Calculated properties

copper tin arsenide (CuSnAs) (P3m1, no. 156) | DFT-HSE06 | calculated band gap including spin-orbit coupling: 0.00 eV
strontium uranium nitride (Sr$_4$UN$_4$) (C2/m, no. 12) | r²SCAN+rVV10 | calculated band gap including spin-orbit coupling: 0.00 eV
palladium platinum telluride (PdPtTe) (C2/m, no. 12) | DFT-HSE06 | calculated band gap including spin-orbit coupling: 0.00 eV
intermetallic Ag$_2$Au$_2$Ga$_3$ (C2/m, no. 12) | DFT-r2SCAN | calculated band gap including spin-orbit coupling: 0.00 eV
bismuth cobalt oxide (Bi$_2$CoO$_6$) (Pnnm, no. 58) | DFT-HSE06 | calculated band gap including spin-orbit coupling: 0.00 eV
barium bismuth arsenide (Ba$_2$BiAs) (Cmcm, no. 63) | DFT-HSE06 | calculated band gap including spin-orbit coupling: 0.25 eV
strontium hafnium zirconium oxide (Sr$_4$HfZr$_3$O$_{12}$) (P-1, no. 2) | DFT-HSE06 | calculated band gap including spin-orbit coupling: 5.39 eV
MgPd2Sn (P4/mmm) | DFT-r2SCAN | calculated band gap including spin-orbit coupling: 0.00 eV
barium gold antimonide (Ba$_4$AuSb$_2$) (R-3m, no. 166) | r²SCAN+rVV10 | calculated band gap including spin-orbit coupling: 0.00 eV
rubidium potassium silver chloride (Rb$_3$K$_4$AgCl$_8$) (C2/m, no. 12) | DFT-HSE06 | calculated band gap including spin-orbit coupling: 4.77 eV
Cr2NiIr8 (C2/m) | DFT-r2SCAN | calculated band gap including spin-orbit coupling: 0.00 eV
intermetallic MgSn$_2$Bi (P2$_1$/m, no. 11) | r²SCAN+rVV10 | calculated band gap including spin-orbit coupling: 0.00 eV
Sr2TiPt4Ga3 (P-4m2) | DFT-r2SCAN | calculated band gap including spin-orbit coupling: 0.00 eV
intermetallic Mg$_2$HfFe$_9$ (R-3m, no. 166) | DFT-r2SCAN | calculated band gap including spin-orbit coupling: 0.00 eV
PbTe3 (Im-3m) | DFT-HSE06 | calculated band gap including spin-orbit coupling: 0.00 eV
intermetallic Y$_4$PtIn$_{12}$ (Im-3m, no. 229) | DFT-r2SCAN | calculated band gap including spin-orbit coupling: 0.00 eV
intermetallic Th$_2$Co (C2/m, no. 12) | DFT-r2SCAN | calculated band gap including spin-orbit coupling: 0.00 eV
titanium tin carbide (Ti$_4$Sn$_2$C) (I4/mmm, no. 139) | DFT-r2SCAN | calculated band gap including spin-orbit coupling: 0.00 eV
Pd$_5$Te$_8$Se$_2$ (Cm, no. 8) | DFT-HSE06 | calculated band gap including spin-orbit coupling: 0.00 eV
Gd$_3$Cu$_2$CmO$_8$ (P4mm, no. 99) | DFT-r2SCAN | calculated band gap including spin-orbit coupling: 0.00 eV
manganese gold chloride (Mn$_5$AuCl$_{12}$) (C2/m, no. 12) | r²SCAN+U+rVV10 | calculated band gap including spin-orbit coupling: 0.68 eV
intermetallic BaPdAuBi$_2$ (P2$_1$/m, no. 11) | r²SCAN+rVV10 | calculated band gap including spin-orbit coupling: 0.00 eV
cerium nickel antimonide (CeNiSb$_2$) (P2$_1$/m, no. 11) | DFT-r2SCAN | calculated band gap including spin-orbit coupling: 0.00 eV
intermetallic Y$_2$Pd$_4$GaSn$_3$ (P-4m2, no. 115) | DFT-r2SCAN | calculated band gap including spin-orbit coupling: 0.00 eV
BaZn2Bi2 (Pnma) | r²SCAN+rVV10 | calculated band gap including spin-orbit coupling: 0.00 eV
Ba3Pt2Zn4 (C2/m) | DFT-r2SCAN | calculated band gap including spin-orbit coupling: 0.00 eV
Pt$_4$Sr$_2$Sb$_3$As (P-4m2, no. 115) | DFT-HSE06 | calculated band gap including spin-orbit coupling: 0.00 eV
Ta12Sn3As (Pmmm) | DFT-r2SCAN | calculated band gap including spin-orbit coupling: 0.00 eV
AmCoCu$_2$Ba$_2$O$_7$ (Pmm2, no. 25) | r²SCAN+U | calculated band gap including spin-orbit coupling: 0.00 eV
tin selenide (Sn$_5$Se$_7$) (C2/m, no. 12) | DFT-HSE06 | calculated band gap including spin-orbit coupling: 0.00 eV
intermetallic V$_2$Pd$_4$Pt$_3$ (C2/m, no. 12) | DFT-r2SCAN | calculated band gap including spin-orbit coupling: 0.00 eV
Mo$_2$WTe$_2$S$_4$ (P3m1, no. 156) | r²SCAN+rVV10 | calculated band gap including spin-orbit coupling: 0.00 eV